Calculated properties

Ho5 O12 V2 (P1̄); r²SCAN+U; MFA critical temperature neglecting the 4f magnetic moments: 543 K; Weiss temperature neglecting the 4f magnetic moments: 495 K; spin wave (SW) bandwidth WSW: 1100 meV; maximum spin wave speed c_max: 17 km/s
Cs2 Mg1 Te4 Ti1 (Fddd); r²SCAN+rVV10; average Bader volume of Cs: 42.1 Å3; average Bader volume of Mg: 7.1 Å3; average Bader volume of Ti: 12.5 Å3; average Bader volume of Te: 56.1 Å3
CsRhIrSb2 (I-4m2); r²SCAN+rVV10; mean imaginary dielectric constant ε₂ due to interband transitions at wavelengths of 800 to 2500 nm: 7.5
Au2 O16 S4 Sr1 (C2/c); DFT (r2SCAN); conduction-band effective mass along a: 6.2 m_0; electron effective mass along b: 15 m_0
Cu1 Ge3 La2 (P6̄m2); DFT (r2SCAN); theoretical band gap: 0.00 eV
Mo1 Pt1 Rh1 W1 (Pmmm); DFT (r2SCAN); theoretical band gap: 0.00 eV
MoP2O7 (C2/c); r²SCAN+U; net magnetization: 0.20 μ_B/atom
Br5 C1 Sc4 (C2/m); r²SCAN+rVV10; first-neighbor distance r(Sc–C): 2.20 Å; first-neighbor distance r(Sc–Br): 2.68 Å
Cl5 Mn3 O1 (P1̄); r²SCAN+U+rVV10; mean Bader effective charge QB of Mn: 1.54 e; mean Bader effective charge QB of O: -1.16 e; mean Bader effective charge QB of Cl: -0.69 e
Cu5 Ga1 Ge1 (Cmcm); DFT (r2SCAN); unscreened Drude plasma energy: 6.13 eV; smallest principal Drude plasma energy ħω_p: 5.49 eV; energy of the lowest plasmon mode: 15.06 eV; negative of the ratio of the real to the imaginary part of the permittivity at 633 nm: 0.67; fraction of incident sunlight absorbed by an opaque specimen: 30 %; daylight transmission at 10 nm thickness: 31 %
Ti4GaC2Se (P-6m2); DFT (r2SCAN); imaginary dielectric function ε2 (interband only) at 3 eV: 12; imaginary dielectric function ε2 (interband only) at 5 eV: 13
Co3 O12 Rh4 (Im3̄); r²SCAN+U; mass density: 6.55 g/cc